- ScAg3Zn2 (space group P63/mmc), W substituting for Sc, 1 in 6: HSEsol near-Fermi-level density of states (DOS, window half-width ≈ 0.4 eV) 0.395 states/eV per atom
- intermetallic Y4Rh (space group I-42d): DFT-PBEsol near-Fermi-level density of states (DOS, window half-width ≈ 0.4 eV) 1.198 states/eV per atom, spin polarization P close to the Fermi level 0.38 %, max. atomic spin moment ms 0.028 μ_B
- Ta2Nb4As3P3 (space group Cm), O substituting for P (next to 5 Nb and 1 Ta), 1 in 9: optB88-vdW near-Fermi-level density of states (DOS, window half-width ≈ 0.4 eV) 0.290 states/eV per atom
- Sc4AsSbBi2 (space group P2/m): SOGGA near-Fermi-level density of states (DOS, window half-width ≈ 0.4 eV) 0.265 states/eV per atom
- intermetallic IrCoRhAl4 (space group Amm2): vdW-DF3-opt2 near-Fermi-level density of states (DOS, window half-width ≈ 0.4 eV) 0.417 states/eV per atom
- dicalcium cuprate (Ca2CuO3) (space group Immm), substitutional Y impurity at the Ca site (Y_Ca), 10% Y: DFT-HSE06 near-Fermi-level density of states (DOS, window half-width ≈ 0.4 eV) 0.125 states/eV per atom
- Hf6ZrC3N4 (space group C2/m), neutral Hf vacancy (next to 6 C), 42-atom cell: AM05 near-Fermi-level density of states (DOS, window half-width ≈ 0.4 eV) 0.254 states/eV per atom
- intermetallic Mn2Au10AlIn (space group I4/mmm): TASK near-Fermi-level density of states (DOS, window half-width ≈ 0.4 eV) 0.297 states/eV per atom, spin polarization P close to the Fermi level -11.67 %, max. atomic spin moment ms 4.434 μ_B
- Zr3AlC2 MAX phase (space group P63/mmc), Bi substituting for Zr (6-fold site), 1 in 18: r2SCAN-L near-Fermi-level density of states (DOS, window half-width ≈ 0.4 eV) 0.315 states/eV per atom
- intermetallic MgLaZn2In (space group I-4m2): r2SCAN+SOC near-Fermi-level density of states (DOS, window half-width ≈ 0.4 eV) 0.497 states/eV per atom
- intermetallic HfPtAl (space group P31m), neutral Pt-site vacancy (V_Pt) (next to 6 Al and 3 Hf), 27-atom cell: SCAN+rVV10 near-Fermi-level density of states (DOS, window half-width ≈ 0.4 eV) 0.454 states/eV per atom
- Cr3Si-type Mo3Sn, substitutional Y impurity at the Mo site (Y_Mo), 1 in 24: r2SCAN+D3(BJ)-ATM+SOC near-Fermi-level density of states (DOS, window half-width ≈ 0.4 eV) 0.538 states/eV per atom
- Heusler MnCo2Ge, substitutional Na impurity at the Ge site (Na_Ge), 25% Na: DFT-r2SCAN near-Fermi-level density of states (DOS, window half-width ≈ 0.4 eV) 0.620 states/eV per atom, spin polarization P close to the Fermi level 12.41 %, cell spin magnetic moment 17.89 μ_B, max. atomic spin moment ms 3.322 μ_B
- CoNb3S6 (cobalt niobium sulfide) (space group P6_322): HSEsol (remark: doubtful: a missing or small moment may come from starting with too little spin, or none) near-Fermi-level density of states (DOS, window half-width ≈ 0.4 eV) 0.191 states/eV per atom
- intermetallic Zr4CoPd (space group P4/mcc): DFT-r2SCAN near-Fermi-level density of states (DOS, window half-width ≈ 0.4 eV) 1.053 states/eV per atom
- Pt7In (space group Fm-3m), Ga substituting for In, 1 in 8: r2SCAN+SOC near-Fermi-level density of states (DOS, window half-width ≈ 0.4 eV) 0.990 states/eV per atom
- intermetallic PtAgBi2 (space group P-3m1), substitutional Si impurity at the Bi site (Si_Bi), 1 in 18: AM05 near-Fermi-level density of states (DOS, window half-width ≈ 0.4 eV) 0.373 states/eV per atom
- Rb2MoCl4Br2 (space group I4/mmm): optPBE-vdW near-Fermi-level density of states (DOS, window half-width ≈ 0.4 eV) 0.420 states/eV per atom, spin polarization P close to the Fermi level 99.71 %, max. atomic spin moment ms 1.639 μ_B
- intermetallic NbMo4Pt2Cu (space group P-4m2), substitutional Mn impurity at the Cu site (Mn_Cu), 1 in 4: DFT-r2SCAN near-Fermi-level density of states (DOS, window half-width ≈ 0.4 eV) 0.758 states/eV per atom, spin polarization P close to the Fermi level -1.82 %, cell spin magnetic moment 3.098 μ_B, max. atomic spin moment ms 3.208 μ_B
- SnMoS3Se (space group C2/m): DFT-HSE06 near-Fermi-level density of states (DOS, window half-width ≈ 0.4 eV) 0.288 states/eV per atom
- intermetallic Y2Pt3AuAl4 (space group P-4m2), substitutional Pd impurity at the Pt site (Pd_Pt) (4-fold site), 1 in 12: DFT-PBEsol near-Fermi-level density of states (DOS, window half-width ≈ 0.4 eV) 0.594 states/eV per atom
- Au3CuIn2 (space group P4mm), Pb substituting for In (next to 6 Au and 4 Cu), 1 in 8: DFT-PBEsol near-Fermi-level density of states (DOS, window half-width ≈ 0.4 eV) 0.324 states/eV per atom
- intermetallic Ru4Pt3 (space group I4/mmm): DFT-HSE06 near-Fermi-level density of states (DOS, window half-width ≈ 0.4 eV) 0.682 states/eV per atom
- Ba3LaSn2O9 (barium lanthanum tin oxide) (space group P-3m1), substitutional In impurity at the Sn site (In_Sn), 1 in 4: vdW-DF2 near-Fermi-level density of states (DOS, window half-width ≈ 0.4 eV) 0.744 states/eV per atom